Calculated properties

Crystal  System  Functional  Remark  Reaction enthalpy at 298 K [kJ/mol]
the gas-phase reaction MoCp2 + Si(OH)(OSiH3)3 → MoH(OSi(OSiH3)3)Cp2  second reactant: a molecular model of a lone silanol; surface modeled: silica  PBE0-D3(BJ)//ωB97X-D3(BJ)  not checked against measurements  -124.3